DFT results

formula	space group	system	functional	remark	result
Bi12SnO20	I23	(110) surface, ending in half a plane of Bi over 3 O, from the bulk band edges	r2SCAN	-	electron affinity 2.84 eV
In2AsP	P-4m2	P self-interstitial (P(i)), at the allowed chemical potentials that minimize its formation energy	r²SCAN+rVV10 with HSE06 band edges	-	formation energy with Fermi level at valence band top (charge +1) 2.02 eV; formation energy with Fermi level at valence band top (charge 0) 2.68 eV; formation energy with Fermi level at valence band top (charge -1) 3.66 eV
YNiGa2	Cmcm	aluminum dissolved at low concentration	r2SCAN	it replaces Ga; with a chemical potential of -0.81 eV for the replaced atom	heat of solution from its element -0.78 eV
(0 1 0)-oriented double perovskite Ca2InNbO6 surface	-	O termination above O	r2SCAN	-	outer atoms move out from slab middle (O) -0.11 Å
V2Te2O9	P2_1/c	Sb on the Te site (Sb(Te)), crystallographic site 4e, x/a = 0.46, y/b = 0.22, z/c = 0.56	r²SCAN with HSE06 band edges	-	zero phonon line (electron capture at charge 0) 2.19 eV; relaxation energy (electron capture at charge 0) 0.77 eV; mean phonon energy (electron capture at charge 0) 66 meV; lower bound on the Huang Rhys factor (electron capture at charge 0) 11.7; classical barrier to nonradiative capture (electron capture at charge 0) 0.65 eV; emission peak if radiative (electron capture at charge 0) 1.42 eV
ZrS2	R-3m	Cl on S's site, site 6c at 0 0 0.21, in the growth that favours it most	r²SCAN+rVV10 with HSE06 band edges	-	formation energy with Fermi level in mid gap -0.44 eV
(1 0 0)-oriented C15 CaPt2 surface	Fd-3m	half a plane of Pt termination above Ca	r2SCAN	-	work function 3.70 eV
(2 1 1)-oriented cubic barium bismuth oxide surface	Fm-3m	half a plane of BaBiO termination above 2 O	r2SCAN	-	mean surface energy 0.73 J/m²; mean tensile surface stress averaged over directions 1.1 N/m
(0 1 0)-oriented Sr2Ca3Sb4 surface	P2_1/c	Sr termination above Ca, from the bulk band edges	HSE06	-	ionization energy 2.89 eV
(0001)-oriented FeNb4S8 surface	P6_3/mmc	half a plane of Fe termination above 4 S	r2SCAN	-	work function 4.78 eV
(1 1 0)-oriented Al2SbP surface	I-42d	Al termination above SbP, from the bulk band edges	r²SCAN+rVV10	-	electron affinity 3.95 eV
RbNa2NiO2	I4/mmm	(101) surface, ending in half a plane of Rb over Na	r2SCAN	The ionisation energy lies outside the usual range, so it may be wrong	tensile surface stress averaged over directions 0.7 N/m